DFT results

Calculations on In5PAs4 (space group R3m) (+3.38% shear strain between [11-20] and [1-100]) with GGA-PBEsol yield an energy relative to the unstrained structure of 2.933 meV/atom and a τ of 1.022 GPa. With PET-MAD-S 1.6 (machine-learned potential), we obtain for Hf3W3Zr2C4 (space group P3m1) (+3.6% biaxial strain in the (0001) plane, other dimensions held) an energy relative to the unstrained structure of 46.83 meV/atom and a mean in-plane stress (negative in compression) of 13.27 GPa. Calculations on B2 AlNi (+3.6% [001] uniaxial strain, lateral dimensions fixed) with MACE-MPA-0 (machine-learned potential) yield an energy relative to the unstrained structure of 9.192 meV/atom and an axial stress under uniaxial loading (tensile positive) of 6.434 GPa. With optB88-vdW, we obtain for BN (space group P63/mmc) (+1.2% biaxial strain in the (0001) plane) an energy relative to the unstrained structure of 8.275 meV/atom and a mean in-plane stress (negative in compression) of 11.99 GPa. Calculations on AgNaSe (space group P4/nmm) ((001)-plane biaxial strain: -1.5%) with PBE+D3(BJ) yield an energy relative to the unstrained structure of 2.279 meV/atom and a mean in-plane stress (negative in compression) of -1.176 GPa. Calculations on InPO3 (space group R3m) (uniaxial strain ε = +0.75% along [11-20]) with rev-vdW-DF2 yield an energy relative to the unstrained structure of 0.158 meV/atom and an axial stress under uniaxial loading (tensile positive) of 0.870 GPa. Calculations on In4SbAs2P (space group P-42m) (-2% biaxial strain in the (110) plane) with GFN1-xTB (tight binding) yield an energy relative to the unstrained structure of -14.64 meV/atom and a mean in-plane stress (negative in compression) of 1.832 GPa. With EAM (force field), we obtain for NiPdCo2 (space group R-3m) ((0001) in-plane biaxial strain of -3%, no out-of-plane cell relaxation) an energy relative to the unstrained structure of 30.44 meV/atom and a mean in-plane stress (negative in compression) of -14.69 GPa. With GFN1-xTB (tight binding), we obtain for GaInPAs (space group P3m1) ((0001) in-plane biaxial strain of +3%, no out-of-plane cell relaxation) an energy relative to the unstrained structure of 18.51 meV/atom and a mean in-plane stress (negative in compression) of 3.759 GPa. With MACE-MPA-0 (machine-learned potential), we obtain for ZrHfSr2O6 (space group P2_1/c) ((001) in-plane biaxial strain of +2.4%, no out-of-plane cell relaxation) an energy relative to the unstrained structure of 17.30 meV/atom and a mean in-plane stress (negative in compression) of 7.731 GPa. With CHGNet 0.3.0 (machine-learned potential), we obtain for a sheet of Nb2Se3Te (in-plane strain: +3%, biaxial) an energy relative to the unstrained structure of 12.82 meV/atom and a mean normal membrane stress (tension positive) of 1.831 N/m. With rigid-ion Morse (force field), we obtain for Sc2GeSiO7 (space group Cm) ((001)-plane biaxial strain: +1.6%) an energy relative to the unstrained structure of 3.819 meV/atom and a mean in-plane stress (negative in compression) of 3.090 GPa.